Calculated properties

Crystal  Symmetry  Functional  Result
Sr2SnS4  Ama2  r²SCAN+rVV10 shifted to the HSE06 gap  refractive index at long wavelengths 2.23; electronic permittivity 4.97; refractive index at 589 nm 2.34; birefringence at long wavelengths 0.064; birefringence at 589 nm 0.074; Abbe number 15
BaLaInSe4  P21/m  r²SCAN+rVV10 shifted to the HSE06 gap  refractive index at long wavelengths 2.51; electronic permittivity 6.29; refractive index at 589 nm 2.71; birefringence at long wavelengths 0.061; birefringence at 589 nm 0.053; onset of direct absorption at 1 per μm 2.79 eV
Sr2LaOsO6  P21/c  r²SCAN shifted to the HSE06 gap  refractive index at long wavelengths 2.13; electronic permittivity 4.52; refractive index at 589 nm 2.23; birefringence at long wavelengths 0.024; birefringence at 589 nm 0.057; onset of direct absorption at 1 per μm 2.85 eV
C17H16O4  P1  r²SCAN+rVV10 shifted to the HSE06 gap  refractive index at long wavelengths 1.76; electronic permittivity 3.10; refractive index at 589 nm 1.81; birefringence at long wavelengths 0.184; birefringence at 589 nm 0.200; Abbe number 22
Pu2O2(CN2)  P-3m1  r²SCAN shifted to the HSE06 gap  refractive index at long wavelengths 2.15; electronic permittivity 4.62; refractive index at 589 nm 2.25; birefringence at long wavelengths 0.175; birefringence at 589 nm 0.132; Abbe number 11
AgMg2PuO6  R3  r²SCAN shifted to the HSE06 gap  refractive index at long wavelengths 2.58; electronic permittivity 6.68; refractive index at 589 nm 4.23; birefringence at long wavelengths 0.070; birefringence at 589 nm 0.874; onset of direct absorption at 1 per μm 2.03 eV
LuOF  P21/c  r²SCAN shifted to the HSE06 gap  refractive index at long wavelengths 1.77; electronic permittivity 3.12; refractive index at 589 nm 1.78; birefringence at long wavelengths 0.063; birefringence at 589 nm 0.067; Abbe number 64
CsSr2NpO5  Immm  r²SCAN shifted to the HSE06 gap  refractive index at long wavelengths 1.86; electronic permittivity 3.47; refractive index at 589 nm 1.89; birefringence at long wavelengths 0.085; birefringence at 589 nm 0.090; Abbe number 39
Ba4RhSbO8  Cmmm  r²SCAN shifted to the HSE06 gap  refractive index at long wavelengths 2.05; electronic permittivity 4.22; refractive index at 589 nm 2.11; birefringence at long wavelengths 0.078; birefringence at 589 nm 0.095; onset of direct absorption at 1 per μm 3.98 eV
Ca2WN3  P-1  r²SCAN shifted to the HSE06 gap  refractive index at long wavelengths 2.52; electronic permittivity 6.37; refractive index at 589 nm 2.83; birefringence at long wavelengths 0.274; birefringence at 589 nm 0.398; onset of direct absorption at 1 per μm 1.91 eV
CsRb2Br3  P-3m1  r²SCAN+rVV10 shifted to the HSE06 gap  refractive index at long wavelengths 1.61; electronic permittivity 2.59; refractive index at 589 nm 1.63; birefringence at long wavelengths 0.001; birefringence at 589 nm 0.002; Abbe number 38
Y2MgCoO6  R-3  r²SCAN+U shifted to the HSE06 gap  refractive index at long wavelengths 2.28; electronic permittivity 5.21; refractive index at 589 nm 2.43; birefringence at long wavelengths 0.029; birefringence at 589 nm 0.008; onset of direct absorption at 1 per μm 2.79 eV
HgUBr3  R-3  r²SCAN+rVV10 shifted to the HSE06 gap  refractive index at long wavelengths 2.01; electronic permittivity 4.04; refractive index at 589 nm 2.13; birefringence at long wavelengths 0.067; birefringence at 589 nm 0.076; onset of direct absorption at 1 per μm 2.56 eV
Fr2BrCl7  I4/mmm  r²SCAN+rVV10 shifted to the HSE06 gap  refractive index at long wavelengths 2.21; electronic permittivity 4.88; refractive index at 589 nm 2.48; birefringence at long wavelengths 0.166; birefringence at 589 nm 0.332; Abbe number 4.1
K3La2TbSe6  C2/m  r²SCAN+rVV10 shifted to the HSE06 gap  refractive index at long wavelengths 2.26; electronic permittivity 5.09; refractive index at 589 nm 2.40; birefringence at long wavelengths 0.129; birefringence at 589 nm 0.173; Abbe number 11
DyHoO2Te  P21/m  r²SCAN shifted to the HSE06 gap  refractive index at long wavelengths 2.37; electronic permittivity 5.61; refractive index at 589 nm 2.50; birefringence at long wavelengths 0.135; birefringence at 589 nm 0.181; Abbe number 14
C7H6N6O2  P-1  r²SCAN+rVV10 shifted to the HSE06 gap  refractive index at long wavelengths 1.84; electronic permittivity 3.39; refractive index at 589 nm 1.92; birefringence at long wavelengths 0.526; birefringence at 589 nm 0.652; Abbe number 11
Na4Y3AsS8  R-3m  r²SCAN shifted to the HSE06 gap  refractive index at long wavelengths 2.47; electronic permittivity 6.11; refractive index at 589 nm 2.69; birefringence at long wavelengths 0.202; birefringence at 589 nm 0.301; Abbe number 7.6
PbPa2O7  R-3m  r²SCAN shifted to the HSE06 gap  refractive index at long wavelengths 2.48; electronic permittivity 6.14; refractive index at 589 nm 2.77; birefringence at long wavelengths 0.014; birefringence at 589 nm 0.124; onset of direct absorption at 1 per μm 2.47 eV
Ba4YNp3O12  C2/m  r²SCAN shifted to the HSE06 gap  refractive index at long wavelengths 2.04; electronic permittivity 4.17; refractive index at 589 nm 2.14; birefringence at long wavelengths 0.057; birefringence at 589 nm 0.158; onset of direct absorption at 1 per μm 2.48 eV
Cs2Mg2S3  C2/m  r²SCAN+rVV10 shifted to the HSE06 gap  refractive index at long wavelengths 1.94; electronic permittivity 3.75; refractive index at 589 nm 2.00; birefringence at long wavelengths 0.024; birefringence at 589 nm 0.023; Abbe number 22
Li2Fe2TiO5  P1  r²SCAN+U shifted to the HSE06 gap  refractive index at long wavelengths 2.25; electronic permittivity 5.08; refractive index at 589 nm 2.50; birefringence at long wavelengths 0.051; birefringence at 589 nm 0.098; onset of direct absorption at 1 per μm 2.37 eV
La(SH)S  P21/m  r²SCAN shifted to the HSE06 gap  refractive index at long wavelengths 2.23; electronic permittivity 4.99; refractive index at 589 nm 2.34; birefringence at long wavelengths 0.099; birefringence at 589 nm 0.122; Abbe number 16
C24H24FeN6O2Se2  P-1  r²SCAN+rVV10 shifted to the HSE06 gap  refractive index at long wavelengths 1.81; electronic permittivity 3.27; refractive index at 589 nm 1.88; birefringence at long wavelengths 0.496; birefringence at 589 nm 0.561; onset of direct absorption at 1 per μm 2.46 eV